Calculated properties

intermetallic CoRhNiAl3 in P4mm, No. 99
functional: GGA-PBE
density of states within about 0.2 eV of the Fermi level: 0.421 states/eV per atom
spin polarisation near the Fermi level: 15.50 %
largest spin moment on one atom: 0.462 μB